Simulation summary

HfCrC (P-62m) was studied in DFT (r2SCAN), where its imaginary dielectric function ε_2 (interband only) at 0.5 eV equals 18, its imaginary dielectric function ε_2 (interband only) at 0.75 eV equals 21, its imaginary dielectric function ε_2 (interband only) at 1 eV equals 21, its imaginary dielectric function ε_2 (interband only) at 1.25 eV equals 20, its imaginary dielectric function ε_2 (interband only) at 1.5 eV equals 23 and its imaginary dielectric function ε_2 (interband only) at 2 eV equals 32.
Mg4Ir3Cu (I4/mmm) was studied in DFT (r2SCAN), where its imaginary dielectric function ε_2 (interband only) at 0.5 eV equals 73, its imaginary dielectric function ε_2 (interband only) at 0.75 eV equals 59, its imaginary dielectric function ε_2 (interband only) at 1 eV equals 34, its imaginary dielectric function ε_2 (interband only) at 1.25 eV equals 28, its imaginary dielectric function ε_2 (interband only) at 1.5 eV equals 25 and its imaginary dielectric function ε_2 (interband only) at 2 eV equals 14.
SrMg2AuSn (I4mm) was studied in DFT (r2SCAN), where its imaginary dielectric function ε_2 (interband only) at 0.5 eV equals 32, its imaginary dielectric function ε_2 (interband only) at 0.75 eV equals 14, its imaginary dielectric function ε_2 (interband only) at 1 eV equals 9.8, its imaginary dielectric function ε_2 (interband only) at 1.25 eV equals 12, its imaginary dielectric function ε_2 (interband only) at 1.5 eV equals 18 and its imaginary dielectric function ε_2 (interband only) at 2 eV equals 23.
YInGa2 (P4/mmm) was studied in DFT (r2SCAN), where its imaginary dielectric function ε_2 (interband only) at 0.5 eV equals 59, its imaginary dielectric function ε_2 (interband only) at 0.75 eV equals 19, its imaginary dielectric function ε_2 (interband only) at 1 eV equals 30, its imaginary dielectric function ε_2 (interband only) at 1.25 eV equals 44, its imaginary dielectric function ε_2 (interband only) at 1.5 eV equals 38 and its imaginary dielectric function ε_2 (interband only) at 2 eV equals 27.